r2SCAN+D3(BJ) gives CaCuO2 in Cmmm, No. 65 ((010) biaxial strain, ε∥ = +3%, ε⊥ = 0) a DOS within ~0.2 eV of EF of 0.277 states/eV per atom, a strain energy of 19.25 meV per atom and an avg. in-plane stress (+ = tension) of 8.409 GPa.
r2SCAN predicts that ScRhIn5 in P4/mmm, No. 123 has a DOS within ~0.2 eV of EF of 0.299 states/eV per atom.
PBEsol predicts that Sn3Si2 in R-3m (at 1.5 GPa) has a DOS within ~0.2 eV of EF of 0.078 states/eV per atom.
LDA gives AgInVF6 in F-43m, No. 216 a DOS within ~0.2 eV of EF of 0.899 states/eV per atom, a spin polarisation of the electronic states near the Fermi level of 100 % and a maximum site-projected spin moment of 1.032 μB.
r2SCAN predicts that La3Ni2 in I4/mmm, No. 139 has a DOS within ~0.2 eV of EF of 1.122 states/eV per atom.
PBEsol gives LaCoSb in I41md (on the lattice of LaCoAs) a DOS within ~0.2 eV of EF of 0.922 states/eV per atom.
When unstrained FeSn2 (tetragonal, I4/mcm) is measured, the ordered moment is 1.6 μB (for Fe, neutron diffraction). MVS predicts that CuAl2-type FeSn2 (applied [100]–[001] shear of +1.5%) has a DOS within ~0.2 eV of EF of 0.510 states/eV per atom, a spin polarisation of the electronic states near the Fermi level of -33.98 % and a maximum site-projected spin moment of 2.279 μB.
r2SCAN+D3(BJ) gives Pd5SnTe2 in I4/mmm, No. 139 ((001) biaxial strain, ε = -1%) a DOS within ~0.2 eV of EF of 0.318 states/eV per atom, a strain energy of 1.637 meV per atom and an avg. in-plane stress (+ = tension) of -1.500 GPa.
MS2 predicts that Sc4RhAu2Ga in R-3m, No. 166 has a DOS within ~0.2 eV of EF of 0.604 states/eV per atom.
AM05 predicts that Ba3Ga2Ge2 in Immm, No. 71 ((001) biaxial strain, ε = +2.4%) has a DOS within ~0.2 eV of EF of 0.374 states/eV per atom.
LDA predicts that TaMoCr2C2 in Pm, No. 6 has a DOS within ~0.2 eV of EF of 0.741 states/eV per atom.
LDA gives Pt5Ag in P4/mmm, No. 123 ((100) biaxial strain, ε = +0.8%) a DOS within ~0.2 eV of EF of 1.397 states/eV per atom, a strain energy of 2.257 meV per atom and an avg. in-plane stress (+ = tension) of 2.993 GPa.
r2SCAN predicts that BaCuAg2In in I4mm (+1.5% uniaxial strain along [001]) has a DOS within ~0.2 eV of EF of 0.480 states/eV per atom, a strain energy of 0.688 meV per atom and an applied uniaxial stress (σ > 0 for tension) of 0.519 GPa.
PBEsol gives Mo4Zr in I4/m a DOS within ~0.2 eV of EF of 0.552 states/eV per atom.
PBEsol gives BiInSb2Te6 in Imm2, No. 44 (applied [001]–[010] shear of +3.6%) a DOS within ~0.2 eV of EF of 0.460 states/eV per atom, a strain energy of 0.138 meV per atom and a tangential stress of 0.058 GPa.
LDA predicts that Ta2Nb7 in C2/m (at 8 GPa) has a DOS within ~0.2 eV of EF of 1.389 states/eV per atom.